Crystal; System; Theory; Remark; Result
gaseous HfHF; name: fluorohydridohafnium; B2GP-PLYP-D3(BJ)//ωB97X-D3(BJ); not checked against measurements; "vertical IP 7.33 eV; AIE 7.09 eV; electron affinity E(optimized neutral) − E(optimized anion) 0.68 eV; vertical electron detachment energy of the anion 0.79 eV"
gaseous SnOBr; name: bromooxotin; B2GP-PLYP-D3(BJ)//ωB97X-D3(BJ); not checked against measurements; "vertical IP 10.01 eV; adiabatic ionization potential with rearrangement of the cation 8.21 eV; EA_v 3.07 eV; electron affinity E(optimized neutral) − E(optimized anion) 3.47 eV; vertical electron detachment energy of the anion 3.86 eV"
gaseous InCl2; name: indium dichloride; r2SCAN-D4//ωB97X-D3(BJ); not checked against measurements; "vertical IP 9.17 eV; AIE 8.24 eV; EA_v 2.59 eV; electron affinity E(optimized neutral) − E(optimized anion) 3.20 eV; vertical electron detachment energy of the anion 3.57 eV"
gaseous ZrCl2(NMe2); name: dichloro(dimethylamido)zirconium; CCSD(T)//ωB97X-D3(BJ); not checked against measurements; "vertical IP 6.91 eV; AIE 6.81 eV; EA_v 0.83 eV; electron affinity E(optimized neutral) − E(optimized anion) 0.91 eV; vertical electron detachment energy of the anion 0.95 eV"